Calculated properties

BLYP gives the (100) facet of Ti$_{3}$C in Immm (9.1 Å film) (remark: doubtful: it includes the strain energy of another functional's geometry) a surface formation energy of 2.14 J/m2.
DFT-LDA gives the (11-20) facet of Mg$_{2}$LaAs$_{2}$ in P-3m1 (10.9 Å film) (remark: doubtful: it includes the strain energy of another functional's geometry) a surface formation energy of 1.01 J/m2.
HSE06 hybrid DFT predicts that the (101) facet of La$_{5}$Ag$_{4}$Cu in P4/mmm (14.5 Å film) (remark: doubtful: it includes the strain energy of another functional's geometry) has a surface formation energy of 0.93 J/m2.
PET-MAD-S 1.6 (machine-learned potential) gives the (100) facet of dizirconium silicide in I4/mmm (3.9 Å film) a surface formation energy of 1.85 J/m2.